Computed values

crystal; space group; theory; result
HfSTe₅TiZr; P1; r2SCAN+D3(BJ); mean distance from Te to its 3 nearest neighbours 2.854 Å
Ge₃S₃SeSn₃Te₂; Cm; r2SCAN; "mean distance from Te to its 3 nearest neighbours 2.836 Å; mean distance from Se to its 3 nearest neighbours 2.606 Å"